First-principles data

crystal, symmetry, system, theory, surface energy [J/m^2]
Sr₅Rh₁₄B₁₀, Fmmm, (011) surface, DFT (r2SCAN), 1.78
TmCu₄Ag, F-43m, (111) surface, DFT (r2SCAN), 1.55